compound, space group, system, functional, remark, result
Mo in place of one Nb atom 2.2 Å below the Nb(110) surface, -, -, rev-vdW-DF2, -, height of Mo above the clean surface's top atoms -2.26 Å; displacement of Mo from the lattice site 0.02 Å; distance from Mo to the nearest Nb 2.72 Å; Bader charge of Mo -0.51 e; largest displacement of a host atom 0.08 Å
aqueous cleavage of the B-O bond of B(OH)2-OPO(OH)2 (a cluster model of borophosphosilicate glass) by HF with H3O⁺, -, associative route in 1 M pre-associated etchant with 3 extra explicit solvent waters, PBE0-D3(BJ)/SMD//B3LYP-D4, this method missed its lab check, "Gibbs energy barrier at 25 °C (largest rise from the reactants or any minimum reached first) 37.3 kJ/mol; log10 of the Eyring rate per bond in s⁻¹ (25 °C, 1 mol/L of preassociated etchant) 6.3"
substitutional S on the Se site in a freestanding pentagonal PdSe2 monolayer, -, -, r2SCAN+rVV10, -, most stable charge with Fermi level in mid gap 0.00 e
gas-phase reaction CuCl + SiH3 → Cu + SiH3Cl, -, -, ωB97X-D3(BJ), -, "activation entropy at 298 K and 1 bar (from separated reactants, doublet path) -129.4 J/(mol K); zero-point contribution to the activation enthalpy (from separated reactants, doublet path) 8.7 kJ/mol"
polar Pca2_1 Hf0.5Zr0.5O2(001) slab between the Ti faces of two TiN(111) electrodes shorted together, -, "8 cation planes thick, ordered alloy, rock-salt TiN strained to fit the film, abrupt single-domain model, polarization counted from cubic fluorite, polarized from bottom to top, with one O vacancy between cation planes 1 and 2 from the bottom, on a site that is threefold in the bulk, one per 79 Å², neutral cell, planes counted from the interface that the polarization points away from", r2SCAN+rVV10, not checked against measurements; the film became distorted at an interface, mean cation Bader charge in cation plane 7 2.54 e; mean cation Bader charge in cation plane 8 1.96 e
substitutional Au on the W site in amorphous W4N, -, site-averaged, DFT (r2SCAN), not checked against measurements; a learned potential made the glass, substitution energy (against bulk Au and bulk W) 1.02 eV
ZrO2, Pca21, "vanadium (V, which isn't a vacancy) on Zr's site", G0W0@r2SCAN + r2SCAN relaxation energies, less sure for a partly filled d or f shell; the host's gap may be too narrow; not converged with the cell's size; not checked against measurements, transition level above valence band (+1/0) 2.08 eV
bare α-Al2O3(0001), -, "ordered monolayer of the alcohol C18H38O (R-OH → RO* + H*, R = octadecyl, H* on a surface anion), 3.41 molecules per nm², 2 per cell", rev-vdW-DF2, this kind of calculation missed its lab check; such changes were mostly too negative, "change in work function on coating (the step in the vacuum level, with no band bending) 0.25 eV"
the gas-phase dissociative ionization e⁻ + Mo(Me-amd) → Mo + Me-amd⁺ (rearranged) + 2 e⁻, -, "Me-amd: N,N'-dimethylacetamidinato", PBE0-D3(BJ)//ωB97X-D3(BJ), not checked against measurements, thermochemical threshold energy at 0 K 10.75 eV
clean Si(001)-(2×1) surface, -, "reaction SiH3Cl(g) → SiH2Cl* + H* (dissociative adsorption) at neighbouring atoms of two dimers in one row (bare Ge and bare Ge), 2.36 nm² supercell", r2SCAN+rVV10, -, Si-Ge distance at the transition state (a bond that the reaction forms) 2.68 Å; H-Ge distance at the transition state (a bond that the reaction forms) 1.79 Å; Si-H distance at the transition state (a bond that the reaction breaks) 1.70 Å; lower bound on the transition state's imaginary frequency 119 cm-1
bare Ru(0001), -, "tricarbonyl(2,3-dimethylbutadiene)ruthenium adsorbed on a full inhibitor layer of aniline (bound by aniline → C6H6N* + ½ H2; 1.9 per nm²), less one molecule per cell,, 1.57 nm² cell, gas at 10 Pa", transition-state theory on r2SCAN+rVV10, not checked against measurements; with estimated vibrations, "log10 of the equilibrium fractional coverage by the intact molecule, ignoring reactions (250 °C) 0.0"
"CH2CCHCCH* on NiSi(010) (Ni/Si termination, cell with b < a < c)", -, -, rev-vdW-DF2, this method missed its lab check on binding energies, harmonic free energy of adsorption at 10 Pa (200 °C) -2.83 eV; harmonic free energy of adsorption at 10 Pa (300 °C) -2.49 eV; harmonic free energy of adsorption at 10 Pa (400 °C) -2.15 eV
α-cristobalite SiO2(101) at a coverage of 4.9 NH2 nm⁻², -, "gain peak (mostly the twist of CH2 bonded to C and N) in the infrared difference spectrum (after less before, reacting groups only, field normal to the surface, 20 cm-1 line width) of the step N-H* + Hf(NEtMe)4 → N-Hf(NEtMe)3* + HNEtMe, 1.6 nm² surface cell", r2SCAN+rVV10, such values missed their lab check in r2SCAN+rVV10; one of several forms of this termination; the product may have lower forms, harmonic wavenumber 1329 cm-1
"(Ca, V)-codoped w-AlN with Ca on 8.33% and V on 4.17% of cation sites", -, "zero pressure, one Al42Ca4V2N48 SQS", r2SCAN+rVV10, -, effective coordination number of Al 3.9; mean bond length of Al 1.896 Å; effective coordination number of Ca 4.0; mean bond length of Ca 2.234 Å; effective coordination number of V 3.7; mean bond length of V 1.812 Å
Si on the Mo site at the (112)[1-10] symmetric tilt grain boundary in C11b MoSi2, -, a single antisite in a boundary cell of area 0.82 nm², DFT (PBEsol), not checked against measurements, Rice-Wang change in the work of separation per antisite atom (negative if embrittling) (antisite atom at its most stable site on either fracture surface) -1.87 eV
monoclinic hafnium oxide, "P21/c, monoclinic", interstitial B, r2SCAN with HSE06 band edges, a lower state may be missing; a further charge may be stable, highest stable charge 3 e; lowest stable charge -1 e
surface reaction CH3I* → CH3* + I* on the Si-terminated IrSi(011) surface (axes b < a < c), -, -, r2SCAN+rVV10//rev-vdW-DF2, the same calculation in rev-vdW-DF2 missed its lab check, activation barrier from the adsorbed reactant 0.46 eV; energy of the transition state relative to the gas-phase reactant -0.25 eV
3C-SiC, F-43m, P on C's site, DFT (r2SCAN), -, Bader charge of the P atom (defect charge +1) -2.16 e
"c-CeO2(110) (fluorite, Fm-3m, free-standing slab, 8 cation layers)", -, "O → 2 Cl substitution, 1 per 42 Å² on each side", r2SCAN on r2SCAN+rVV10 geometries, not checked against measurements, "surface energy (mean of both faces, relative to the crystal and free HCl and H2O at 0 K) 0.41 J/m2; energy relative to the bulk cubic (fluorite, Fm-3m) phase and free HCl and H2O at 0 K 132.7 meV per cation; energy change from the bare film (per O replaced by 2 Cl, taking up HCl and giving off H2O, negative if favorable) -2.103 eV; magnitude of the difference between its faces' vacuum levels 0.00 eV"
the first transition state in the aqueous cleavage of the Si-H bond of Si(SiH3)(NH2)(OH)-H (a cluster model of silicon with nitrogen) by HF2⁻, -, "3 further explicit waters, etchant at 1 mol/L, associative path; at this point: Si-F forms", ωB97M-V/SMD//B3LYP-D4, -, Si-H Wiberg bond order (bond to the leaving group) 0.88; intrinsic atomic orbital charge on the central Si 1.15 e; intrinsic atomic orbital charge on the leaving H -0.19 e; Si-F Wiberg bond order (forming bond) 0.11
amorphous In-Ga-Zn-O (In:Ga:Zn = 4:1:1), -, "O atom (bonded to 3 In and 1 Ga; 2.52 Å from the defect) at an O vacancy holding one H (charge -1; as H on metal; the missing O was bonded to 2 In and 2 Ga; nearest metals Ga at 1.8 Å, Ga at 2.2 Å, In at 2.3 Å, In at 2.3 Å and Ga at 3.4 Å)", HSE06 on r2SCAN geometries, "such values missed their lab check; a learned potential made the glass; the structure isn't a minimum in HSE06; it may ionize in a larger cell; metals trap two of the electrons, and in HSE06 such forms are almost never as stable as charge +1", quadrupole coupling C_Q of ¹⁷O 2.68 MHz
"tetragonal (P42/nmc) ZrO2 with La on 3.12% of the cation sites, Gd on 3.12% of the cation sites and compensating vacancies on 1.56% of the O sites", -, "stress-free, one quasi-random Zr30LaGdO63 cell", DFT (r2SCAN), the same calculation in r2SCAN+rVV10 missed its lab check, mean static permittivity (at fixed strain) 54.0; lowest principal static permittivity (at fixed strain) 21.0; middle principal static permittivity (at fixed strain) 62.0; highest principal static permittivity (at fixed strain) 79.0
cleavage of the Al–O bond by NH3 in water for the Al(OH)2(H2O)-OAl(OH)2(H2O) cluster model of Al2O3, -, "plus 3 explicit H2O, etchant conc. 1 M, route beginning with attachment of the incoming group to the metal", PBE0-D3(BJ)/SMD//B3LYP-D4, "this method missed its lab check; includes the metal's uptake of water; the metal may hold too few waters; forms with a further bridge, which can be much lower, were left out", "Gibbs energy of the reactant complex relative to the separated reactants (25 °C) -33.7 kJ/mol; Gibbs energy of the first transition state relative to the separated reactants (Al-N forms, 25 °C) 9.0 kJ/mol; Gibbs energy of the intermediate relative to the separated reactants (with the bond whole and a new group other than water on the metal, 25 °C) -17.2 kJ/mol; Gibbs energy of the second transition state relative to the separated reactants (Al-O breaks, 25 °C) 19.8 kJ/mol; Gibbs energy of the product complex relative to the separated reactants (25 °C) 1.2 kJ/mol"
amorphous In-Ga-Zn-O (In:Ga:Zn = 5:1:3), -, "Zn atom (bonded to 5 O; 3.75 Å from the defect) at an O vacancy (charge +2; the missing O was bonded to 3 In; nearest metals In at 2.3 Å, In at 2.6 Å, In at 2.6 Å, Zn at 2.9 Å and In at 2.9 Å)", HSE06 on r2SCAN geometries, such values missed their lab check; a learned potential made the glass, quadrupole coupling C_Q of ⁶⁷Zn 15.8 MHz